{"compound": "hafnium nitride", "space_group": "Fm-3m", "system": "interstitial Br, ground-state configuration, Br substitutes on the N sublattice and kicks the N atom out, 4 N + 6 Hf nearest neighbours, N atoms displaced from ideal positions", "method": "DFT-r2SCAN", "closest Br-N contact [Å]": 2.34, "closest Br-Hf contact [Å]": 2.42, "distance from Br to the nearest ideal N lattice site (vacant) [Å]": 0.37}